Calculated properties

- HfO₂ on InGa₃Zn₂O₈ (both amorphous), O atom (bonded to 3 Hf at 2.01 to 2.17 Å; 3.9 Å from the defect's centre; 3.0 Å into the amorphous HfO2 from the interface) at an O vacancy with added 2 F (charge 0; 0.3 Å into the amorphous HfO2 from the interface) in a stack: PBEsol ΔSCF on HSE06 geometries (remark: atoms' shifts narrowly missed their lab check; one small model of the interface) core-level O 1s binding-energy shift (relative to the mean line inside the amorphous HfO2 without the defect) -0.18 eV, initial-state part of the O 1s shift (relative to the mean line inside the amorphous HfO2 without the defect) -0.25 eV, final-state (screening) part of the O 1s shift (relative to the mean line inside the amorphous HfO2 without the defect) 0.07 eV
- amorphous In-Ga-Zn oxide (In:Ga:Zn = 5:1:3), O atom (of a hydroxyl; neighbours Zn at 2.05 Å (which has 5 O), In at 2.15 Å (5 O), In at 2.21 Å (5 O); H at 0.995 Å; 0.99 Å from the defect) at interstitial H (charge -1; as a hydroxyl; nearest metals In at 2.5 Å, In at 2.5 Å, Zn at 2.5 Å, In at 2.6 Å and In at 2.7 Å): LAK ΔSCF on r²SCAN geometries (remark: a learned potential made the glass; it may ionize in a larger cell; metals trap two of the electrons, and in HSE06 such forms are almost never as stable as charge +1; includes a lasting rearrangement of the glass; without the cell's charged background, about 0.2 eV higher per unit of positive charge) core-level O 1s binding-energy shift (relative to its element's mean in the defect-free film) 1.35 eV
- cuprous oxide in #224, chlorine substituting for oxygen paired with chlorine substituting for oxygen, charge 0, atom: O with 4 Cu at 1.81 to 2.03 Å, 2.0 Å from the defect: r²SCAN ΔSCF (remark: such values missed their lab check) core-level O 1s binding-energy shift (relative to the perfect crystal) -0.61 eV, initial-state part of the O 1s shift (relative to the perfect crystal) -0.52 eV, final-state (screening) part of the O 1s shift (relative to the perfect crystal) -0.09 eV
- amorphous Al₂O₃ film on bixbyite-phase In₂O₃(001), O atom (bonded to 1 Al at 1.80 Å and 2 In at 2.08 to 2.14 Å; 2.9 Å from the defect's centre; 0.1 Å into the amorphous Al2O3 from the interface) at an O vacancy with added Cl (charge +1; 2.5 Å into the bixbyite In2O3 from the interface) in a stack: PBEsol ΔSCF on HSE06 geometries (remark: atoms' shifts narrowly missed their lab check; one small model of the interface; includes a wider rearrangement of the stack) core-level O 1s binding-energy shift (relative to the same atom without the defect) -0.33 eV, initial-state part of the O 1s shift (relative to the same atom without the defect) -0.39 eV, final-state (screening) part of the O 1s shift (relative to the same atom without the defect) 0.06 eV
- amorphous In-Zn oxide (In:Zn = 1:1), O atom (neighbours Zn at 1.91 Å (which has 4 O), Zn at 2.00 Å (4 O), Zn at 2.01 Å (4 O), In at 2.13 Å (4 O); 2.89 Å from the defect) at an O vacancy (charge 0; the missing O was bonded to 1 In and 2 Zn; nearest metals Zn at 1.4 Å, Zn at 1.7 Å, In at 1.9 Å, Zn at 3.4 Å and Zn at 3.5 Å): HSE06 ΔSCF on r²SCAN geometries (remark: not checked against measurements; a learned potential made the glass) core-level O 1s binding-energy shift (relative to its element's mean in the defect-free film) 0.03 eV
- In-Ga-Zn oxide (amorphous, 3:2:1 metal atomic ratio), O atom (of a hydroxyl; neighbours Zn at 2.01 Å (which has 4 O), Ga at 2.03 Å (5 O), Zn at 2.12 Å (4 O); H at 0.992 Å; 0.99 Å from the defect) at interstitial H (charge +1; as a hydroxyl; nearest metals Ga at 2.4 Å, Zn at 2.4 Å, Zn at 2.6 Å, In at 2.6 Å and In at 2.7 Å): r²SCAN ΔSCF (remark: a learned potential made the glass; without the cell's charged background, about 0.2 eV higher per unit of positive charge) core-level O 1s binding-energy shift (relative to its element's mean in the defect-free film) 0.88 eV
- a-Al₂O₃/β-Ga₂O₃(2̄01), O atom (bonded to 3 Al at 1.78 to 1.93 Å; 2.3 Å from the defect's centre; 4.3 Å into the amorphous Al2O3 from the interface) at an O vacancy (charge 0; 2.6 Å into the amorphous Al2O3 from the interface) in a stack: HSE06 ΔSCF (remark: atoms' shifts narrowly missed their lab check; one small model of the interface; the glass has partly ordered) core-level O 1s binding-energy shift (relative to the same atom without the defect) 0.15 eV
- HfSiO4 in I41/amd, N on O's site next to Si on Hf's site, charge -1, atom: O with 2 Si at 1.64 to 1.74 Å and 1 Hf at 2.17 Å, 1.7 Å from the defect: PBEsol ΔSCF on r²SCAN geometries (remark: such values missed their lab check) core-level O 1s binding-energy shift (relative to the perfect crystal) 0.78 eV